Computed values

Crystal  Case  Functional  Remark  Result
oxygen vacancy (V_O) close to the interface between amorphous Al₂O₃ and amorphous InGaZnO₄  0.7 Å into the amorphous InGaZnO4 from interface 2, at a site bonded to 1 Al + 1 Ga + 1 In  HISS  one site in one model; one charge is only metastable; not converged with the cell's size; a lower structure may be missing; the same calculation in HSE06 missed its lab check  transition level above valence band of amorphous InGaZnO4 (+2/+1) 4.85 eV
a Ga vacancy with added 2 H near the interface of amorphous SiO2 on amorphous InGaZnO4  2.6 Å into the amorphous InGaZnO4 from interface 1  TASK  one site in one model; one charge is only metastable; the glass itself may hold the carrier; includes a wider rearrangement of the stack; the same calculation in HSE06 missed its lab check  transition level above valence band of amorphous InGaZnO4 (0/-1) -0.40 eV